| crystal | space group | system | method | remark | change of the net moment by a vacancy [μB] |
|---|---|---|---|---|---|
| Y2Gd5CaN8 | I4/mmm | neutral N vacancy (V_N) | r²SCAN | - | 2.99 |
| Pt2NiTa | Pmmn | neutral Ni vacancy (V_Ni) | r²SCAN | - | 0.00 |
| Hg2Ag2Zr15Sb | P42/m | neutral Zr vacancy (V_Zr) | r2SCAN+rVV10 | - | 0.00 |
| RhNiEr3Si4 | P-6 | neutral Er vacancy (V_Er) | r2SCAN+rVV10 | 4f moments left out | 0.00 |
| Ba3Sb2O8 | R-3m | neutral O vacancy (V_O) | r²SCAN | - | 0.00 |
| Co2Y2SrSi3O12 | I41/acd | neutral O vacancy (V_O) | r2SCAN+U | - | 0.00 |
| MoLi2O4 | Fd-3m | neutral O vacancy (V_O) | r²SCAN | - | 0.00 |
| ThCu2Sr2S5 | C2/m | neutral S vacancy (V_S) | r²SCAN | - | 0.00 |